Simulation summary

CH3O(ads) → HCHO(ads) + H(ads) on the Ir(100) surface by harmonic transition-state theory on optB88-vdW//rev-vdW-DF2 (remark: the same calculation in rev-vdW-DF2 missed its lab check on barriers) => log10 of the forward rate constant in s⁻¹ (200 °C) 7.1, log10 of the forward rate constant in s⁻¹ (300 °C) 8.1, log10 of the forward rate constant in s⁻¹ (400 °C) 8.8, log10 of the backward rate constant in s⁻¹ (300 °C, per site at unit coverages) 5.1